orthorhombic Cu2ZnSiSe4, Sb_Si center, 1 in 4; r2SCAN; lattice constant a 7.820 Å; lattice constant b 6.834 Å; lattice constant c 6.518 Å; mean distance from the doped site to its 4 nearest neighbours 2.657 Å; change in volume per atom 3.047 %
tetragonal potassium lithium vanadium oxide KLi2VO4 in I-42m; PBEsol; volume 12.3 Å³/atom
monoclinic zirconium titanium tantalum nitride ZrTi2TaN4 in P2/m, Pb_Zr center, 1 in 4; r²SCAN+SOC; substitution energy 8.23 eV
orthorhombic Zr4CO in Pnc2, neutral V_Zr center (next to 2 C and 1 O), 24-atom cell; r2SCAN; mean outward shift of the defect site's first shell of neighbours 0.094 Å; largest shift of a host atom 0.147 Å
hexagonal ordered SrGa1.5Al0.5 in P-6m2; r2SCAN; density of states within about 0.4 eV of the Fermi level 0.406 states/eV per atom
CdZn4Se3Te2 in Imm2, (010) surface, 8.4 Å film; r2SCAN (remark: doubtful: it includes the strain energy of another functional's geometry); surface energy 0.34 J/m2
RuNi2Pt2Pd in I-4m2; optB88-vdW; density of states within about 0.4 eV of the Fermi level 1.478 states/eV per atom; spin polarisation near the Fermi level -4.23 %; largest spin moment on one atom 0.222 μB
monoclinic zirconium tantalum carbide Zr3Ta2C5 (100) in C2/m, 18.7 Å film; PBEsol; work function 4.59 eV
orthorhombic ordered CdS0.25Te0.75 in Pmn2_1, Sb_Cd center (site 3 of 3), 1 in 16; r2SCAN; calculated widest gap near the Fermi level 0.773 eV; calculated gap between filled and empty levels 0.370 eV
monoclinic ordered Si0.5Ge0.375Sn0.125 in C2, Sb_Sn center, 1 in 6; vdW-DF3-opt2; calculated gap between filled and empty levels 0.000 eV
TiSnSSe3, sheet; r2SCAN; lattice constant a 3.647 Å; lattice constant b 12.97 Å; height between the outermost atoms 3.130 Å
SiSn in Fmmm; rev-vdW-DF2; density of states within about 0.2 eV of the Fermi level 0.089 states/eV per atom
tetragonal ordered NiGa0.8Al0.2 in P4/mmm; r²SCAN+rVV10; volume 11.8 Å³/atom
In5Al3P3As5 in Pm, neutral As-on-P antisite (next to 4 In), 32-atom cell, from the pure elements; HSE06; formation energy 0.07 eV
monoclinic intermetallic Ba8CuGa2 (001) in C2/m, 15.0 Å film; PBEsol; work function 2.25 eV
tetragonal hafnium ruthenium platinum silicide HfRuPtSi2 in I-4m2, neutral Ru_Pt center, 45-atom cell, from the pure elements; r2SCAN; formation energy 0.13 eV
GaSiO3 in P-31m; TASK; calculated band gap 5.61 eV
tetragonal yttrium rhodium tin phosphide YRh5SnP2 in P4/mmm; SG4; density of states within about 0.4 eV of the Fermi level 0.421 states/eV per atom
orthorhombic intermetallic ScMo2Al2In2 in Imm2; HSE06; density of states within about 0.4 eV of the Fermi level 0.394 states/eV per atom; shear modulus (Hill average) 74.19 GPa; Young's modulus (Hill average) 188.1 GPa; highest zone-centre vibration of the computed cell 340.9 cm⁻¹; energy of mixing from ScMo2Al4 and ScMo2In4 in the I4/mmm structure 42.93 meV/atom; Poisson's ratio (Hill average) 0.268
tetragonal ordered Cd0.6Zn0.4S0.6Te0.4 in I-4m2; PBEsol; lowest optical phonon at the zone centre (negative if imaginary) 35.90 cm⁻¹
monoclinic manganese tantalum oxide Mn2Ta2O7 in C2/m, P_Ta center, 1 in 6; HSE06 (remark: not the ground state); calculated widest gap near the Fermi level 3.957 eV; calculated gap between filled and empty levels 3.957 eV; net spin moment of the cell 30 μB; largest spin moment on one atom 4.453 μB
monoclinic intermetallic Mg2Pd2Ag3Au9 in C2; r2SCAN; density 14.35 g/cm³; β of the conventional cell 90.15 °; mean distance from Au to its 12 nearest neighbours 2.906 Å; mean distance from Ag to its 12 nearest neighbours 2.890 Å
tetragonal intermetallic CuCo3Al2 in P4/mmm; HSE12s (remark: doubtful: the cell isn't fully relaxed); calculated band gap 0.00 eV
tetragonal YbAsO4 in I4_1/amd; r2SCAN; shear modulus (Hill average) 71.09 GPa; Young's modulus (Hill average) 185.5 GPa; elastic constant C11 280.5 GPa; elastic constant C12 52.06 GPa; elastic constant C13 107.3 GPa; elastic constant C33 359.6 GPa
orthorhombic uranium oxide U3O8 (100) in Cmmm, 10.4 Å film; HSE06 (remark: doubtful); electron affinity 5.38 eV
tetragonal zirconium rhodium germanide Zr4RhGe in I422, Y_Zr center, 1 in 16; HSE06; density of states within about 0.4 eV of the Fermi level 0.724 states/eV per atom
cubic intermetallic PdHg (001) in P2_13, 13.0 Å film; HSEsol+SOC (remark: doubtful: it includes the strain energy of another functional's geometry); surface energy 0.91 J/m2
cubic Ni2GeO4 in Fd-3m; DD-RSH-CAM; calculated widest gap near the Fermi level 4.595 eV; calculated gap between filled and empty levels 4.595 eV; largest spin moment on one atom 1.835 μB; vs lab value: ordered moment = 2.2 μB (cubic, for Ni, 4.2 K)
monoclinic cobalt tantalum niobium selenide CoTaNbSe6 in Cm; rev-vdW-DF2; formation energy -0.63 eV/atom
tetragonal hafnium niobium nitride HfNb2N (100) in P4/nmm, 9.7 Å film; optB88-vdW; work function 3.80 eV
tetragonal Ga2S2Se in I4_1md, Sn_Ga center, 1 in 12; SevenNet-0 (machine-learned potential); substitution energy 0.90 eV
orthorhombic ordered Mg0.5Hg0.5Te in Pmn2_1, In_Hg center, 1 in 8; r2SCAN; lattice constant a 4.680 Å; lattice constant b 9.182 Å; lattice constant c 6.527 Å; mean distance from the doped site to its 4 nearest neighbours 2.864 Å; change in volume per atom 1.288 %